Simulation summary

Crystal  Method  Remark  Result
KTaO3/SrZr0.5Ti0.5O3 heterojunction on a (001) KTaO3 substrate  a dielectric-dependent hybrid + spin-orbit coupling  this method failed a lab check: barrier for electrons  conduction-band edge of SrZr0.5Ti0.5O3 above that of KTaO3 0.763 eV
YSi contact to Si(110)  r2SCAN with HSE06 band edges  this method failed its lab check  n-type Schottky barrier 0.54 eV; p-type Schottky barrier 0.58 eV
AgGaSe2(110) [I-42d]/CdSiAs2(110) [I-42d]  r2SCAN+rVV10 with HSE06 band edges  not checked against measurements  valence-band edge of AgGaSe2 above that of CdSiAs2 -0.46 eV; conduction-band edge of AgGaSe2 above that of CdSiAs2 -0.53 eV
film of Ag2F(10-10) [P-3m1] on Zr3GeO8(101) [I-42m]  r2SCAN+rVV10 with HSE06 band edges  this method failed a lab check: a barrier's change between two metals on one substrate  n-type Schottky barrier 2.98 eV; p-type Schottky barrier 2.74 eV
P63/mmc BaNiO3(10-10) on P63/mmc WS2(0001)  r2SCAN+rVV10  -  work of separation W_sep 0.36 J m-2; smallest cross-interface atomic separation 3.38 Å; interface dipole -0.48 eV
NiSb(10-10) [P63/mmc] on a NiF2(110) [P42/mnm] substrate  r2SCAN+rVV10  this method failed a lab check: work of separation  work of separation W_sep 0.50 J m-2
crystalline MoWN2 on a HfSiO4 substrate, with 2 interfacial O atoms per nm²  r2SCAN meta-GGA  a learned potential made the glass  Φm,vac (separated metal slab) 4.891 eV; work per unit area to separate the interface without relaxation 1.625 J m-2
GeO2(110) [P42/mnm] on a SiC(110) [F-43m] substrate  r2SCAN+rVV10  -  work of separation W_sep 1.07 J m-2; smallest cross-interface atomic separation 1.75 Å; interface dipole 0.71 eV